ScPtIn2 (I4/mmm), (100) surface, 11.2 Å film by r²SCAN -> surface formation energy 1.0 J m-2
rhombohedral ordered Cd0.25Zn0.75O (R-3m), Al-for-Zn substitution (site 2 of 2), 8.33% Al doping by r²SCAN -> a 3.076 Å, lattice parameter c 30.76 Å, doped-site bond distance d_avg, averaged over the 6 nearest neighbours 1.979 Å, change in cell volume per atom 0.096 %